| Crystal | Case | Method | Remark | Reaction energy for dissociation at 0 K [eV] |
|---|---|---|---|---|
| the gas-phase dissociation C2H5Br⁻ (in loosely held pieces) → CH2BrCH2 + H⁻ | parent molecule: bromoethane | ωB97M-V//ωB97X-D3(BJ) | not checked against measurements | 3.95 |
| gas-phase dissociation AsH2Et⁺ → AsH2⁺ + C2H5 | - | ωB97M-V//ωB97X-D3(BJ) | not checked against measurements | 3.06 |
| gas-phase dissociation MoO2Me⁻ → Mo(O)Me + O⁻ | - | ωB97M-V//ωB97X-D3(BJ) | not checked against measurements; a ground state's spin is unsure | 6.88 |
| gas-phase dissociation IrCp(C2H4)(CO)⁺ → IrCp(C2H4)⁺ + CO | - | ωB97M-V//ωB97X-D3(BJ) | not checked against measurements; far from the other functionals | 2.14 |
| gas-phase dissociation TaF5(NH3)⁺ (in loosely held pieces) → TaF4(NH3) + F⁺ | - | ωB97M-V//ωB97X-D3(BJ) | not checked against measurements | 12.99 |
| reaction Pb(OH)₄⁺(g) → Pb(OH)₃⁺(g) + OH(g) | - | ωB97M-V//ωB97X-D3(BJ) | not checked against measurements | 0.89 |
| gas-phase dissociation TeMe(NCO)⁺ → TeMe + NCO⁺ | - | ωB97M-V//ωB97X-D3(BJ) | not checked against measurements | 6.00 |
| the gas-phase dissociation EtCOOH⁺ → CH3CH2CO⁺ + OH | parent molecule: propionic acid | ωB97M-V//ωB97X-D3(BJ) | not checked against measurements | 1.13 |
| the gas-phase dissociation SnMe3(OAc)⁻ (rearranged) → SnMe2(OAc)⁻ (rearranged) + CH3 | - | ωB97M-V//ωB97X-D3(BJ) | not checked against measurements; the ion is at best metastable | 0.73 |
| gas-phase fragmentation of InH₂I⁺ to I⁺ and neutral InH₂ | - | ωB97M-V//ωB97X-D3(BJ) | not checked against measurements | 4.41 |
| the gas-phase dissociation Mo(O)MeCl⁺ → MoMeCl⁺ + O | - | ωB97M-V//ωB97X-D3(BJ) | not checked against measurements; unsure, as CCSD(T) disagrees | 6.05 |
| the gas-phase dissociation NbOF2⁻ → NbOF⁻ + F | - | ωB97M-V//ωB97X-D3(BJ) | not checked against measurements; a ground state's spin is unsure | 6.56 |
| gas-phase dissociation SiMe2(CF3)⁻ → SiMe(CF3)⁻ + CH3 | - | ωB97M-V//ωB97X-D3(BJ) | not checked against measurements | 3.15 |
| the gas-phase dissociation GeHMeCl⁻ → GeHCl + CH3⁻ | - | ωB97M-V//ωB97X-D3(BJ) | not checked against measurements | 3.81 |
| gas-phase dissociation Nb(NtBu)(NEt2)⁻ → Nb(NEt2) + NtBu⁻ | - | ωB97M-V//ωB97X-D3(BJ) | not checked against measurements; a ground state's spin is unsure; spin-contaminated | 5.59 |
| gas-phase dissociation CoCl2(OH)⁺ (rearranged) → CoCl2⁺ + OH | - | ωB97M-V//ωB97X-D3(BJ) | not checked against measurements; unsure, as CCSD(T) disagrees | 2.19 |